amorphous indium gallium oxide with an atomic In:Ga ratio of 2:1, O atom (bonded to 3 In and 1 Ga at 2.09 to 2.29 Å), defect-free, quenched sample 4 by r²SCAN with semicore states (remark: such values missed their lab check; a learned potential made the glass) → ¹⁷O C_Q 2.79 MHz
amorphous indium gallium oxide with an atomic In:Ga ratio of 1:2, O atom (bonded to 1 In and 3 Ga; 3.54 Å from the defect) at interstitial H (charge +1; as a hydroxyl; nearest metals Ga at 2.5 Å, In at 2.9 Å, In at 2.9 Å, Ga at 3.0 Å and Ga at 3.2 Å) by HSE06 on r²SCAN geometries (remark: such values missed their lab check; a learned potential made the glass; the structure isn't a minimum in HSE06) → ¹⁷O C_Q 3.59 MHz
amorphous indium gallium oxide with an atomic In:Ga ratio of 1:5, O atom (bonded to 1 In and 2 Ga at 1.84 to 2.24 Å), defect-free, quenched sample 8 by LAK on r²SCAN geometries (remark: such values missed their lab check; a learned potential made the glass) → ¹⁷O C_Q 5.15 MHz
amorphous multicomponent oxide with In, Ga and Zn cations in a mole ratio of 1:4:1, O atom (bonded to 3 Ga; 2.89 Å from the defect) at an O vacancy holding one H (charge +1; as H on metal; the missing O was bonded to 2 Ga and 1 Zn; nearest metals Ga at 1.7 Å, Ga at 2.2 Å, Zn at 2.7 Å, Ga at 2.9 Å and Ga at 3.5 Å) by r2SCAN (remark: such values missed their lab check; a learned potential made the glass) → ¹⁷O C_Q 6.30 MHz, electric field gradient asymmetry parameter 0.03